Computed values

Calculations on Bi2OS2 (P4/nmm) with a photodiode's simulation (drift-diffusion, with HSE06's gap and AMSET on r2SCAN's bands) yield a photodiode f_3dB of 4.09 GHz, a bandwidth × quantum efficiency of 4.09 GHz, a saturation current density J_sat of 5855.1 A/cm² and a QE at 430 nm of 100 %.

Calculations on monoclinic Bi3 Sb1 Se6 (P21/m, monoclinic) with a photodiode's simulation (drift-diffusion, with HSE06's gap and AMSET on r2SCAN's bands) yield a photodiode f_3dB of 7.90 GHz, a bandwidth × quantum efficiency of 7.90 GHz, a saturation current density J_sat of 2946.5 A/cm² and a QE at 430 nm of 100 %.